Simulation summary

We ran r2SCAN+rVV10 on 1T-TaSe2 (P-3m1) and found that its calculated density is 8.49 g cm⁻³, its atomisation energy per atom is 5.49 eV per atom and its electronic density of states at the Fermi level N(E$_F$) is 0.53 per eV per atom. In experiments on TaSe2 (P-3m1), the density is 8.569 g/cm³ (1T).
We ran r2SCAN, against HSE06's band edges on an antimony-on-selenium substitution in monoclinic BaSrSn₂Se₃S (No. 4) and found that its energy of the defect's acceptor level (E$_{VBM}$ = 0) is 0.67 eV and its deepest defect level measured from the nearest band edge is 0.67 eV.
When HfTe$_4$ (#11) is calculated with r2SCAN+rVV10, harmonic, the min. optical phonon freq. at Γ (DFT-r2SCAN, neg. if imag.) is 31 cm⁻¹, the r2SCAN frequency of the highest-lying Γ phonon before the LO-TO correction is 213 cm⁻¹, the softest cell-doubling zone-boundary phonon in r2SCAN (imaginary frequencies given as negative) is -14 cm⁻¹, the phonon ω$_{min}$ (r2SCAN, negative if imaginary, else 0) is -14 cm⁻¹ and the highest lattice vibrational frequency from the r2SCAN meta-GGA is 215 cm⁻¹.
We ran DFT-HSE06 on BiScB$_2$O$_6$ (#148) and found that its theoretical smallest direct band-gap energy E$_g$,dir is 5.29 eV, its theoretical band gap in the presence of spin-orbit coupling is 4.26 eV, its calculated density is 5.41 g cm⁻³ and its energy above the lowest-energy combination of other phases is 1 meV per atom.
When Ga$_4$Zr$_{10}$Sc$_2$C$_7$Br (#166) is calculated with DFT-r2SCAN, the shear modulus G is 95 GPa and the tensile modulus is 232 GPa.
We ran DFT-HSE06 on Rh$_4$Sc$_3$YTe$_4$ (#215) and found that its theoretical band gap E$_g$ is 1.04 eV.
We ran DFT-r2SCAN on Sc$_6$Pa$_2$C$_7$ (#225) and found that its calculated density is 6.00 g cm⁻³, its energy above the lowest-energy combination of other phases is 1 meV per atom, its atomisation energy per atom is 6.64 eV per atom and its electronic density of states at the Fermi level N(E$_F$) is 0.41 per eV per atom.
We ran DFT-r2SCAN on Ca$_2$Se$_3$O$_8$ (#2) and found that its E$_{form}$ is -1.76 eV per atom.
We ran DFT-HSE06 on Re$_2$ZnN$_4$ (#194) and found that its theoretical smallest direct band-gap energy E$_g$,dir is 2.59 eV and its theoretical band gap in the presence of spin-orbit coupling is 0.81 eV.
When NbAgK$_2$S$_4$(001) (#70) (against: InP) is calculated with band alignment (HSE06, as a correction to r2SCAN+rVV10) (remark: about 0.7 eV more on a face of like energy), the ΔE$_c$ relative to InP (HSE06, most stable surface) is 1.72 eV.
When Pt$_7$OsRu$_8$VSc$_{15}$(21$\bar{3}$4) (#160) is calculated with DFT-r2SCAN, the specific surface energy is 2.10 J/m^2.
We ran r2SCANh on Sn$_8$MnCs$_8$I$_7$O$_{48}$ (#149) and found that its E$_{form}$ is -1.12 eV per atom.
We ran DFT-r2SCAN on Ba2LuNbO6 (Fm-3m) and found that its atomic volume is 14.7 Å³/atom.
We ran DFT-PBEsol on Al$_8$ZnPt$_4$Ni$_6$Ti (#82) and found that its calculated density is 9.38 g cm⁻³, its energy above the lowest-energy combination of other phases is 46 meV per atom and its electronic density of states at the Fermi level N(E$_F$) is 0.44 per eV per atom.
When MgBaO$_2$ (#152) is calculated with r2SCAN+U, the net magnetization is 0.00 μB/atom.
When the (100) surface of MgPtSi (Pnma) (another cut) is calculated with DFT-r2SCAN, the work function is 3.42 eV.
When Zn$_2$MgRb$_2$Si$_2$H$_{10}$ (#2) is calculated with DFT-HSE06, the theoretical band gap E$_g$ is 4.26 eV.
When Mo$_4$Cs$_5$AsO$_{16}$ (#2) is calculated with DFT-r2SCAN, the incompressibility is 18 GPa.
We ran DFT-r2SCAN on Pt (P63/mmc) and found that its weighted surface energy of the Wulff shape is 1.74 J/m^2, its degree of flatness of the equilibrium particle shape is 1.01, its equilibrium crystal shape (ECS) elongation is 1, its equilibrium morphology sphericity is 0.93 and its E$_{form}$ (5 nm NP) is 0.237 eV per atom. In experiments on Pt (phase not stated), the mean surface energy is 2.28 J/m² (at melting point).
We ran DFT-r2SCAN on Sc2Os3Ga (P63/mmc) and found that its calculated density is 12.25 g cm⁻³, its energy above the lowest-energy combination of other phases is 74 meV per atom, its atomisation energy per atom is 6.26 eV per atom and its electronic density of states at the Fermi level N(E$_F$) is 1.03 per eV per atom.
When Cs2ThO3 (Cmcm) is calculated with r2SCAN+rVV10, the shear modulus G is 12 GPa and the tensile modulus is 32 GPa.
We ran RPBE on Nb$_2$SnS$_6$ (#164) (remark: on (0001)) and found that its DFT-RPBE potential of zero charge (pzc) is 1.28 V and its areal double-layer capacitance C$_{dl}$ from DFT-RPBE is 11.6 μF/cm².
We ran DFT-PBEsol on Sn$_9$PtCs$_4$ (#107) and found that its E$_{form}$ is -0.29 eV per atom.
We ran DFT-r2SCAN on Ba$_3$AgP$_8$F$_{48}$ (#42) and found that its E$_{form}$ is -2.96 eV per atom.